Task: estimate the B2GP-PLYP-D3(BJ)//ωB97X-D3(BJ) result for the gas-phase DEA reaction MoOCl(OH) + e⁻ → MoO(OH)⁻ + Cl (remark: not checked against measurements).
Answer: thermochemical threshold at 0 K 3.37 eV

Task: estimate the r²SCAN result for a complex of one oxygen vacancy and one added chlorine atom near the boundary between an amorphous Al2O3 film and bixbyite-phase In2O3(001) (at a depth of 4.7 Å from interface 1 in bixbyite In2O3) (remark: one site in one model; not checked against measurements).
Answer: Cl binding energy at fixed charge state q = +1 (free-atom reference, positive = bound) 2.82 eV, E_bind referenced to a free Cl atom (Fermi energy at the VBM of bixbyite-phase In2O3, positive if favorable) 1.08 eV, Eb vs. free Cl atom (EF = Ev + Eg/2 in bixbyite In2O3, > 0 if bound) 1.91 eV and energy gain on capture of a neutral Cl atom from vacuum (Fermi level at the CBM of In2O3 in the bixbyite structure, positive if exothermic) 2.74 eV

Task: estimate the PBEsol result for amorphous PdAl (melt-quenched) (remark: a learned potential made the glass).
Answer: N(EF) 0.30 states/(eV atom) and energy above the P213 crystal 0.213 eV/atom

Q: What does transition-state theory on rev-vdW-DF2//r²SCAN+rVV10 give for the etch step (*Ge)(*GeH)2GeH + HF(g) + NH3(g) → (*Ge)(*GeH)2GeF + H2(g) + NH3(g) (HF replacing H, with NH3 as the proton's relay) on H-terminated Ge(110) (one H per surface Ge atom) (in-plane cell area of 1.36 nm²) (remark: r2SCAN+rVV10 missed its lab check on barriers)?
A: The log10 of the elementary-step rate constant in s⁻¹ from the adsorbed state at T = 25 °C is -8.8, the log10 of the elementary-step rate constant in s⁻¹ from the adsorbed state at T = 250 °C is 0.0 and the log10 of the elementary-step rate constant in s⁻¹ from the adsorbed state at T = 600 °C is 4.6.

Task: estimate the LDA result for wurtzite AlN:Zr with 6.25% cation-site substitution and 2.08% of cation sites vacant for charge compensation ((0001) layer biaxially strained by +2%, one quasi-random Al44Zr3N48 structure, one polar domain) (remark: not checked against measurements).
Answer: piezoelectric tensor component e33 2.71 C m⁻², piezoelectric tensor component e31 -0.59 C m⁻², piezoelectric tensor component e15 -0.19 C m⁻² and effective thin-film piezoelectric coefficient e31,f -1.86 C m⁻²

Q: What does r²SCAN+rVV10 give for EtSH adsorbed on bare anatase TiO2(101) (molecularly adsorbed at 0.86 per nm²)?
A: The minimum S-Ti distance between adsorbate S and surface Ti is 2.71 Å.

Task: estimate the rev-vdW-DF2 result for decomposition of adsorbed IrH(CO)3 to adsorbed IrH(CO)2 and adsorbed CO on the Ir(111) surface (remark: this method puts whole depositions too far uphill).
Answer: energy change of the surface reaction, each species adsorbed on its own -0.48 eV

Task: estimate the r²SCAN result for a Si dangling bond (backed by three O) with added H near the interface of SiO2 on Si(001) (3.1 Å from interface 1 on the amorphous SiO2 side) (remark: one site in one model; a lower structure may be missing; the same calculation in HSE06 missed its lab check).
Answer: passivation energy relative to H2 molecules (negative if exothermic) with the Fermi level at Si midgap -1.96 eV

Q: What does r²SCAN molecular dynamics give for the recoil ejection of SiF from the surface of initially bare Si(100), with buckled dimers (p(2×2)), then modified (added F: 1.7 per nm²) (kick along the outward normal to the group SiF as a whole, which has 3 Si-Si bonds to the surface and whose Si lies 1.51 Å below the highest atom, 1.18 nm² cell at 0 K, one trajectory after a recoil of 8.285 eV)?
A: The maximum pull-back force F_max(SiF) is 4.43 eV/Å, the outward normal displacement Δz of SiF at the force maximum is 1.02 Å, the emission angle θ with respect to the surface normal as the SiF comes clear is 16 deg, the in-plane translational energy of SiF on leaving the surface is 0.09 eV, the KE_rot + KE_vib of SiF as it clears the surface is 0.13 eV and the total kinetic energy of the slab atoms at the moment the SiF comes clear is 0.62 eV.

Q: What does r²SCAN-D4/SMD//B3LYP-D4 give for the aqueous cleavage of the Si-H bond of SiH(SiH3)2-H (a cluster model of silicon) by F⁻ (2 further explicit waters, etchant at 1 mol/L, associative path) (remark: this method missed its lab check; the change with temperature is unreliable)?
A: The log₁₀(k_TST/s⁻¹) per bond (80 °C, [etchant] = 1 M) is -2.8.

Task: estimate the r²SCAN result for an O atom (bonded to 1 In, 1 Ga and 2 Zn at 1.93 to 2.11 Å) in amorphous InGaZnO_x (In/Ga/Zn molar ratio 1/2/1) (quenched structure 2, no defects) (remark: such values missed their lab check; a learned potential made the glass).
Answer: ¹⁷O quadrupole coupling constant (C_Q) -2.18 MHz and ηQ 0.38

Q: What does PBEsol on r²SCAN+rVV10 geometries give for a shorted capacitor of wurtzite AlN (0001) between Ti-ended TiN(111) electrodes (16 cation planes thick, rock-salt TiN strained to fit the film, abrupt single-domain model) (remark: the same calculation in r2SCAN+rVV10 missed its lab check; sensitive to spin; includes any change in the interface's bonding)?
A: The n-type SBH difference between polarization states (away from minus toward the electrode) is -0.28 eV.

Q: What does B3LYP-D4/C-PCM with no outer waters give for the aqueous species Ga(C3H6NO2)(H2O)4²⁺ (octahedral, singlet, ligand bound by 1 amine N and 1 carboxyl O; ligand, in any protonation state: L-alaninate)?
A: The highest harmonic vibrational frequency is 3793 cm-1.

Task: estimate the DD-PBE0 on HSE06 geometries result for a Hf atom occupying an Al lattice site in alpha-aluminum(III) oxide (charge 0, spin 1/2, about C3 symmetry, nucleus: O with 3 Al at 1.83 to 1.96 Å and 1 Hf at 2.03 Å, 2.03 Å from the atom with the most spin, mean of 3 alike).
Answer: isotropic ¹⁷O hyperfine constant A_iso 1.40 MHz, electron–nuclear dipolar coupling constant T for ¹⁷O (A∥ = A_iso + 2T) -3.36 MHz, ¹⁷O quadrupole coupling constant 2.57 MHz and net spin within the atom's Voronoi cell 0.044 electrons

Task: estimate the HSE06 on r²SCAN geometries result for a Zn atom (neighbours O at 1.81, 1.91 and 1.94 Å; nearest metal Zn at 2.97 Å; 2.58 Å from the defect) at interstitial H (charge +1; as a hydroxyl; nearest metals Ga at 2.5 Å, Ga at 2.5 Å, Zn at 2.6 Å, In at 2.9 Å and In at 3.2 Å) in a-InGaZnO4 (low density, 4.75 g/cc) (remark: such values missed their lab check; a learned potential made the glass; the structure isn't a minimum in HSE06).
Answer: QCC C_Q for Zn-67 49.0 MHz and ηQ 0.82

Task: estimate the r²SCAN result for the hcp Ru(0001) / bcc Mo(110) junction (listed from the bottom up, matched at 15:14 surface cells, strained by up to 1.4%, each crystal's close-packed rows turned from the last one's by 11°) (remark: an idealized interface).
Answer: net Bader charge per unit area of the lower Ru -3.1 e/nm² and net sheet charge density of the upper Mo (Bader partitioning) 3.1 e/nm²

Task: estimate the PBE0-D3(BJ)//ωB97X-D3(BJ) result for dissociative electron ionisation of an isolated B2(OH)4 molecule into HOBB(OH)2⁺, neutral OH and 2 outgoing electrons (parent molecule: tetrahydroxydiboron) (remark: not checked against measurements; a structure keeps a stray imaginary mode).
Answer: thermochemical threshold at 0 K 12.40 eV

Q: What does r²SCAN+rVV10 on rescaled rev-vdW-DF2 geometries give for one copper atom incorporated on the silicon sublattice in the outermost plane of the silicon-terminated (10-12) face of TaSi2 (remark: the same calculation in rev-vdW-DF2 missed its lab check on pure metals; metastable, as a structure with a displaced host atom lies lower)?
A: The Cu_Si defect formation energy with chemical potentials from solid Cu and solid Si is 1.93 eV and the energy of segregation from the corresponding site 4.2 Å deep to this site (negative if favorable) is 0.57 eV.

Task: estimate the r²SCAN+rVV10 result for the hydroxylated (101) surface of α-cristobalite SiO2, initially with 4.9 single silanol groups nm⁻², after adsorbing 4.9 HCl nm⁻² (cell area 1.63 nm²).
Answer: mean Bader charge of added Cl bonded to 1 H -0.43 e and average Cl-H distance for added Cl with 1 bonded H neighbors 1.344 Å

Q: What does binary-encounter-Bethe (BEB) theory on Hartree-Fock orbitals with an ωB97M-V threshold give for gaseous GaMe3(PH3) (name: trimethyl(phosphine)gallium) (remark: not checked against measurements)?
A: The electron-impact TICS at 10 eV is 0.316 Å², the electron-impact TICS at 12 eV is 1.10 Å², the electron-impact TICS at 15 eV is 2.68 Å², the electron-impact TICS at 20 eV is 6.85 Å², the electron-impact TICS at 30 eV is 12.3 Å² and the electron-impact TICS at 50 eV is 16.6 Å².

Q: What does r²SCAN+rVV10//rev-vdW-DF2 give for SiHI adsorbed on the Si-terminated Mo3Si(110) surface (remark: the same calculation in rev-vdW-DF2 missed its lab check)?
A: The formation energy relative to SiH4(g), HI(g) and H2(g) is -1.92 eV.

Q: What does ωB97X-D3(BJ) give for gaseous Sn(allyl)2 (name: bis(allyl)tin)?
A: The shortest central atom–ligand distance d(Sn–C) is 2.222 Å, the longest Sn–C distance from the central atom to a ligand is 4.108 Å and the allyl-Sn-allyl angle is 79 degrees.

Task: estimate the harmonic transition-state theory on rev-vdW-DF2 result for the reaction W((CH3)3CN)2(N(CH3)2)2* + O* → W((CH3)3CN)2(CH3NCH2)(N(CH3)2)* + OH* on W(110) (remark: this method missed its lab check on barriers).
Answer: base-10 logarithm of the per-site forward rate constant in s⁻¹ at 200 °C and unit coverages -3.4, base-10 logarithm of the per-site forward rate constant in s⁻¹ at 300 °C and unit coverages -0.6, base-10 logarithm of the per-site forward rate constant in s⁻¹ at 400 °C and unit coverages 1.4 and log10 of the reverse rate constant in s⁻¹ at 300 °C, per site at unit coverages 0.5

Q: What does harmonic transition-state theory on RPBE//rev-vdW-DF2 give for the reaction AlH3(N(CH3)3)* → AlH2(N(CH3)3)* + H* on Al-terminated θ-CuAl2(001) precovered with 2.2 acac per nm² (1.83 nm² cell, acac: acetylacetonate) (remark: the surface itself rearranges; the layer rearranges into a higher form than its reference, and a lower one may exist; the layer has a lower arrangement that the search missed; the barrier may be too high, as the path starts above the reactants' lowest state; may be too fast, as any rise to the separated fragments isn't counted; the reactant is unbound in this method, so this means little)?
A: The log10 of the forward rate coefficient in s⁻¹ at 200 °C is 6.7, the log10 of the forward rate coefficient in s⁻¹ at 300 °C is 7.8 and the log10 of the forward rate coefficient in s⁻¹ at 400 °C is 8.6.